Calculated properties

With MACE-MPA-0 (machine-learned potential), we obtain for orthorhombic zinc metavanadate (ZnV<sub>2</sub>O<sub>6</sub>) in Amm2 (+1% biaxial strain in the (001) plane) an E(ε) − E(0) of 1.496 meV/atom and an average in-plane normal stress (+ tensile, − compressive) of 1.501 GPa.
Calculations on 21R-silicon carbide (+3.6% uniaxial strain along [1-100]) with DFT (PBEsol) yield an E(ε) − E(0) of 18.65 meV/atom and a uniaxial stress (tension positive) of 15.90 GPa.
With DFT (PBEsol), we obtain for CuAu-ordered InGaP<sub>2</sub> (-1% uniaxial strain along [001]) an E(ε) − E(0) of 0.530 meV/atom and a uniaxial stress (tension positive) of -0.727 GPa.
With DFT (PBEsol), we obtain for monoclinic Mg<sub>2</sub>Sn<sub>2</sub>P<sub>3</sub>As in C2 (+0.75% biaxial strain in the (001) plane) an E(ε) − E(0) of 0.787 meV/atom and an average in-plane normal stress (+ tensile, − compressive) of 0.658 GPa.
With SevenNet-0 (machine-learned potential), we obtain for orthorhombic TiGaSi in Cmcm (-2.4% biaxial strain in the (001) plane) an E(ε) − E(0) of 6.702 meV/atom and an average in-plane normal stress (+ tensile, − compressive) of -2.980 GPa.
Calculations on rhombohedral Be<sub>2</sub>Mg<sub>2</sub>Se<sub>3</sub>Te in R3m (+2% uniaxial strain along [1-100], other dimensions held) with MACE-MPA-0 (machine-learned potential) yield an E(ε) − E(0) of 2.152 meV/atom and a uniaxial stress (tension positive) of 1.445 GPa.
Calculations on Ga2AsSb in Cm (-1.5% uniaxial strain along [100]) with PET-OMat-S (machine-learned potential) yield an E(ε) − E(0) of 1.868 meV/atom and a uniaxial stress (tension positive) of -1.487 GPa.
Calculations on SiO2 in Ibam (-3.6% uniaxial strain along [100], other dimensions held) with DFT (r2SCAN) yield an E(ε) − E(0) of 3.178 meV/atom and a uniaxial stress (tension positive) of -2.331 GPa.
With DFT (r2SCAN), we obtain for wurtzite zinc sulphide (+2% biaxial strain in the (10-10) plane) an E(ε) − E(0) of 6.675 meV/atom and an average in-plane normal stress (+ tensile, − compressive) of 2.815 GPa.
With DFT (r2SCAN), we obtain for Pt2Cu5Ni in I4/mmm (+2% biaxial strain in the (100) plane, other dimensions held) (remark: doubtful: two programs disagree under PBEsol) an E(ε) − E(0) of 12.89 meV/atom.
Calculations on tetragonal digallium pentatelluride (Ga<sub>2</sub>Te<sub>5</sub>) in I4/m (-2.4% uniaxial strain along [001]) with AM05 yield an E(ε) − E(0) of 3.237 meV/atom and a uniaxial stress (tension positive) of -1.350 GPa.
Calculations on AlBNP in Pmm2 (+2.4% uniaxial strain along [001], other dimensions held) with PET-MAD-S 1.6 (machine-learned potential) (remark: doubtful: it relaxed to a cell whose proportions differ from the given one's by over 8%) yield an E(ε) − E(0) of 6.392 meV/atom and a uniaxial stress (tension positive) of 7.270 GPa.
With rMS-RPBEl, we obtain for ScMoN3 in Ama2 (+1.5% biaxial strain in the (100) plane) an E(ε) − E(0) of 2.567 meV/atom and an average in-plane normal stress (+ tensile, − compressive) of 2.421 GPa.
Calculations on WMoS4 in P-6m2 (+1.5% biaxial strain in the (0001) plane) with rev-vdW-DF2 yield an E(ε) − E(0) of 6.852 meV/atom and an average in-plane normal stress (+ tensile, − compressive) of 3.999 GPa.
Calculations on monoclinic Ag<sub>2</sub>VPO<sub>6</sub> in C2/m (-2% biaxial strain in the (010) plane) with MACE-MPA-0 (machine-learned potential) yield an E(ε) − E(0) of 3.086 meV/atom and an average in-plane normal stress (+ tensile, − compressive) of -1.931 GPa.
With DFT (PBEsol), we obtain for cubic Be<sub>5</sub>Pt in F-43m (-1.2% biaxial strain in the (001) plane) an E(ε) − E(0) of 3.935 meV/atom and an average in-plane normal stress (+ tensile, − compressive) of -5.734 GPa.
Calculations on Cd5STe4 in I-4 (+3.38% shear strain between [001] and [110]) with DFT (PBEsol) yield an E(ε) − E(0) of 2.363 meV/atom and a shear stress τ of 0.702 GPa.
With PET-OMat-S (machine-learned potential), we obtain for trigonal HfTiVN<sub>3</sub> in P3m1 (-1.6% biaxial strain in the (0001) plane) an E(ε) − E(0) of 5.885 meV/atom and an average in-plane normal stress (+ tensile, − compressive) of -5.774 GPa.
With rev-vdW-DF2, we obtain for tetragonal B<sub>2</sub>AsN in P-4m2 (+1% biaxial strain in the (001) plane) an E(ε) − E(0) of 2.591 meV/atom and an average in-plane normal stress (+ tensile, − compressive) of 4.131 GPa.
Calculations on Cd5HgSe4Te2 in P3m1 (+4.5% uniaxial strain along [11-20], other dimensions held) with rev-vdW-DF2 yield an E(ε) − E(0) of 10.90 meV/atom and a uniaxial stress (tension positive) of 2.370 GPa.
With DFT (r2SCAN), we obtain for AgCu2PS4 in Pmn21 (+1.6% biaxial strain in the (001) plane, other dimensions held) an E(ε) − E(0) of 4.919 meV/atom and an average in-plane normal stress (+ tensile, − compressive) of 2.568 GPa.
With DFT (PBEsol), we obtain for monoclinic Sr<sub>3</sub>Ca<sub>5</sub>As<sub>4</sub> in C2 (+2.25% shear strain between [010] and [001]) an E(ε) − E(0) of 0.899 meV/atom and a shear stress τ of 0.454 GPa.
With PET-OMat-S (machine-learned potential), we obtain for monoclinic La<sub>4</sub>PAsSb<sub>2</sub> in P2/m (+1% uniaxial strain along [001]) an E(ε) − E(0) of 0.671 meV/atom and a uniaxial stress (tension positive) of 0.668 GPa.
With r2SCAN+rVV10, we obtain for orthorhombic AuC<sub>2</sub>N<sub>3</sub> in Cmcm (-2.4% biaxial strain in the (001) plane) an E(ε) − E(0) of 2.359 meV/atom and an average in-plane normal stress (+ tensile, − compressive) of -1.261 GPa.